Crystal  Symmetry  Theory  Remark  Result
Au2AgSn6  #12  DFT (PBEsol)  -  density of states within about 0.2 eV of the Fermi energy 0.416 states/eV per atom
TiV2C2  #71  r2SCAN+rVV10  -  density of states within about 0.2 eV of the Fermi energy 0.379 states/eV per atom
MnFe5Tl4  #123  HISS  doubtful: it relaxed to a cell whose proportions differ from the given one's by over 8%  density of states within about 0.2 eV of the Fermi energy 0.274 states/eV per atom; spin polarization near EF -21.17 %; maximum local spin moment 4.270 μB
CePtPO  #129  DFT (PBEsol)  -  density of states within about 0.2 eV of the Fermi energy 1.231 states/eV per atom